With r²SCAN, we obtain for a Cu-for-Ni substitution (site 1 of 2) in RuPtNi₂Al₄ (#123) (1 of 8 replaced) a lattice parameter a of 4.172 angstrom, a c lattice constant of 5.869 angstrom, an average distance from the impurity site to the 8 nearest atoms of 2.530 angstrom and a relative change in volume per atom of 0.519 %. With r²SCAN, we obtain for P substituting for N (next to 1 Al and 2 Si) in SrAlSiN3 (P21) (1 in 24) a lattice parameter a of 5.784 angstrom, a cell parameter along the b axis of 5.231 angstrom, a c lattice constant of 5.723 angstrom, an average distance from the impurity site to the 3 nearest atoms of 2.186 angstrom and a relative change in volume per atom of 3.147 %. Calculations on a Sn-for-Ga substitution in GaAl₅Sb₆ (#146) (1 of 4 replaced) with r²SCAN yield a lattice parameter a of 7.565 angstrom, a c lattice constant of 21.58 angstrom, an average distance from the impurity site to the 4 nearest atoms of 2.875 angstrom and a relative change in volume per atom of 1.216 %. Calculations on Se substituting for Te (site 1 of 4) in Zr2TaNbTe8 (P-3m1) (1 in 24) with r2SCAN+D3(BJ) yield a lattice parameter a of 3.825 angstrom, a c lattice constant of 27.01 angstrom, an average distance from the impurity site to the 3 nearest atoms of 2.608 angstrom and a relative change in volume per atom of -0.658 %. With r²SCAN, we obtain for a Br-for-Se substitution (next to 4 Mg) in Mg₃Zn₄S₅Se₂ (#160) (1 of 6 replaced) a lattice parameter a of 3.956 angstrom, a c lattice constant of 68.60 angstrom, an average distance from the impurity site to the 4 nearest atoms of 2.724 angstrom and a relative change in volume per atom of 1.618 %. Calculations on a Sr-for-Zr substitution in ZrSi₂ (#15) (1 of 10 replaced) with r²SCAN yield a lattice parameter a of 3.721 angstrom, a cell parameter along the b axis of 15.19 angstrom, a c lattice constant of 3.677 angstrom, an average distance from the impurity site to the 10 nearest atoms of 2.937 angstrom and a relative change in volume per atom of 3.403 %. Calculations on Ti4AuGa3 (P4/mmm) with r²SCAN yield a lattice parameter a of 2.822 angstrom, a c lattice constant of 15.82 angstrom, a density of 7.875 g/cc, a mean nearest-neighbour (NN) spacing of 2.786 angstrom and a mean interatomic distance between gold and its 12 nearest neighbouring atoms of 2.855 angstrom. With r²SCAN, we obtain for C substituting for Se in Zr3Se2 (I4/mmm) (10% C) a lattice parameter a of 3.603 angstrom, a c lattice constant of 16.66 angstrom, an average distance from the impurity site to the 5 nearest atoms of 2.316 angstrom and a relative change in volume per atom of -3.323 %. Calculations on In₅GaP₄As₂ (#115) with r²SCAN yield a lattice parameter a of 4.163 angstrom and a c lattice constant of 17.76 angstrom. Calculations on RaPdO₂ (#63) with HSE06 yield a lattice parameter a of 5.986 angstrom, a cell parameter along the b axis of 9.340 angstrom and a c lattice constant of 5.347 angstrom. Calculations on BaSrPtO₃ (#12) with r²SCAN yield a lattice parameter a of 13.58 angstrom, a cell parameter along the b axis of 4.006 angstrom and a c lattice constant of 7.555 angstrom. With r²SCAN, we obtain for a W-for-Mo substitution in TaMoSi₂C₄ (#156) (1 of 4 replaced) a lattice parameter a of 3.147 angstrom, a c lattice constant of 11.03 angstrom, an average distance from the impurity site to the 4 nearest atoms of 2.055 angstrom and a relative change in volume per atom of -0.052 %.